Calculated properties

Crystal & Symmetry & System & Method & Remark & Result \\
\hline
W (tungsten) & Im$\bar{3}$m & periodically ordered alloy containing 1 Pb_W per 16 W lattice sites, neutral W15Pb cell of symmetry Pm-3m, in tension along [100], other stresses relaxed & RPBE & - & Cauchy stress at 15% tensile strain 19.0 GPa; Cauchy stress at 16.5% tensile strain 19.2 GPa; Cauchy stress at 17.5% tensile strain 19.1 GPa; Cauchy stress at 18.8% tensile strain 18.6 GPa; Cauchy stress at 20% tensile strain 16.8 GPa \\
hydroxylated α-Al2O3(0001), with 15.3 bridging OH per nm² & - & C atom (in C4H10AlO2; bonded to 3 H and C; one of 2 alike) of the adsorbed product of the step O-AlMe(OiPr)* + H2O2 → O-Al(OMe)(OiPr)* + H2O (earlier: AlMe2(OiPr) monomer binds at O-H and loses Me as CH4), coverage 0.73 per nm² & r2SCAN on r2SCAN+rVV10 geometries & the product may have lower forms & Q$_{Bader}$ of C (ground state) -0.01 e; final-state partial charge on C from Bader analysis, including the charge of the core hole -1.09 e; Bader electrons gained by the adsorbate upon core-hole creation (overestimates the charge transfer) 0.07; full span of initial-state C 1s XPS shifts within the set of like atoms (highest − lowest) 0.13 eV \\
h-boron nitride & - & Al–N defect pair (Al$_{B}$–N$_{B}$), at the measured lattice, charge +1, spin 1/2, about C1 symmetry, nucleus: Al with 4 N at 1.74 to 2.04 Å, part of the defect, 2.75 Å from the atom with the most spin & HSE & the isotropic part lacks core polarization & principal ²⁷Al hyperfine coupling of smallest magnitude 8.92 MHz; ²⁷Al principal hyperfine constant A$_{ii}$ (middle in magnitude) 9.78 MHz; principal ²⁷Al hyperfine coupling of largest magnitude 14.7 MHz \\
gaseous RhOBr & - & name: bromooxorhodium & binary-encounter-Bethe (BEB) theory on G0W0 levels//ωB97X-D3(BJ) & not checked against measurements & maximum total electron-impact ionization cross section 11.3 Å²; electron energy at the ionization cross section maximum 76 eV \\
WC (tungsten carbide) & P$\bar{6}$m2 & randomly distributed Cu_W substitutional defects, 2.9 per 100 lattice sites, or 6% of the W sites, atoms at rest, averaged over directions & PBEsol + Kubo-Greenwood & - & ρ$_{0}$ 264 μΩ-cm; ratio of residual resistivity ρ$_{0}$ to defect content 90 μΩ cm per % of sites \\
bare Rh(111) slab & - & I atom (in I3Ti; bonded to Ti, and to Rh of the surface) of reacted TiI4 (split into I3Ti (on Rh) and I (on Rh)), coverage 1.01 per nm² & r2SCAN on r2SCAN+rVV10 geometries & other products may be lower & Q$_{Bader}$ of I (ground state) -0.41 e; final-state partial charge on I from Bader analysis, including the charge of the core hole 0.00 e; Bader electrons gained by the adsorbate upon core-hole creation (overestimates the charge transfer) 0.77 \\
amorphous Ga-Zn mixed oxide with a molar Ga-to-Zn ratio of 1:2 & - & O atom (bonded to 2 Ga and 1 Zn; 3.79 Å from the defect) at interstitial H (charge -1; as a hydroxyl; nearest metals Zn at 2.3 Å, Zn at 2.4 Å, Zn at 2.4 Å, Zn at 2.7 Å and Ga at 2.9 Å) & HSE06 on r2SCAN geometries & such values missed their lab check; a learned potential made the glass; it may ionize in a larger cell; metals trap two of the electrons, and in HSE06 such forms are almost never as stable as charge +1; includes a lasting rearrangement of the glass & NQCC C_Q for ¹⁷O 4.24 MHz \\
interstitial H inside the layer in free-standing monolayer GaS & - & - & dielectric-dependent range-separated hybrid r2SCAN & - & stable charge state at midgap Fermi level 1 e; highest stable charge state 1 e; lowest stable charge state -1 e \\
ordered GeSe$_{0.75}$S$_{0.25}$ & P$\bar{1}$ & substitutional Ag on the Ge site (Ag$_{Ge}$), an ordered alloy, on the 2i site with 1 S + 2 Se neighbours at a mean 2.53 Å & DD-RSH-CAM & this charge state isn't settled & closest silver–sulfur distance, charge state -1 2.53 Å; Ag off-site displacement, q = -1 0.29 Å \\
cubic scandia & - & Zr–Zr defect pair (Zr$_{Sc}$–Zr$_{Sc}$), charge 0, on the Sc site with 6 O at 2.08 to 2.16 Å, atom: O with 2 Sc at 2.05 to 2.16 Å and 2 Zr at 2.09 to 2.11 Å, 2.1 Å from the defect & HSE06 ΔSCF on r2SCAN geometries & such values missed their lab check & E$_{B}$(O 1s) − E$_{B}$(O 1s, perfect crystal) 0.41 eV \\
layered Ruddlesden-Popper perovskite Ba$_{4}$Ti$_{3}$O$_{10}$ & - & stress-free, space group Fmm2 & r2SCAN+rVV10 & not checked against measurements & fractional contribution of oxygen to the valence band edge 0.98; titanium character of the conduction-band-edge states 0.90; oxygen character of the conduction-band-edge states 0.09 \\
Na-B co-doped wurtzite ZnO with 4.17% Na and 4.17% B on the cation sites & - & stress-free, one quasi-random Zn44Na2B2O48 cell, uniform polarization reversal through the layered hexagonal structure & r2SCAN+rVV10 & - & mean displacement of the anion sublattice relative to the cation sublattice 1.255 Å; effective charge per anion over the polarization reversal path -2.00 e \\